Computed values

AgRbSe3Zr (space group P21/m) was studied in HSE06, where its calculated band gap equals 1.2 eV.

CaLa8S12 (space group Cc) was studied in r2SCAN, where its mean Bader basin volume (Ca) equals 13.7 Å³, its mean Bader basin volume (La) equals 20.8 Å³ and its mean Bader basin volume (S) equals 26.8 Å³.

As4Pd3SnSr2 (space group P-4m2) was studied in r2SCAN, where its volume equals 22 Å³/atom.

Within r2SCAN, CoNiZn2 (space group I4/mmm) is found to have a largest spin moment within a sphere of 1.76 μB.

Within r2SCAN, Mg2O5W (space group Cmcm) is found to have an electrons per atom (filled shells, W 5d) of 3.0, a band centre from the valence band top (filled shells, W 5d) of -4.59 eV, an electrons per atom (filled shells, O 2p) of 5.1 and a band centre from the valence band top (filled shells, O 2p) of -2.44 eV.

Within r2SCAN+rVV10, Fr3P2Cl9 (space group P-3m1) is found to have a mean Bader charge (Fr) of 0.89 e, a mean Bader charge (P) of 1.27 e and a mean Bader charge (Cl) of -0.58 e.

Within r2SCAN, Rh4Sb3Sn (space group Pm) (remark: metallic, and in good metals electrons carry most of the heat) is found to have a bulk over shear modulus of 2.37, a longitudinal sound speed of 4.78 km/s, a transverse sound speed of 2.48 km/s, a mean sound speed of 2.78 km/s, a Debye temperature of 313 K and a minimum lattice thermal conductivity of 0.78 W/(m K).

RhSi2TcYb (space group I-4m2) was studied in r2SCAN, where its net magnetic moment equals 0.0 μB/atom.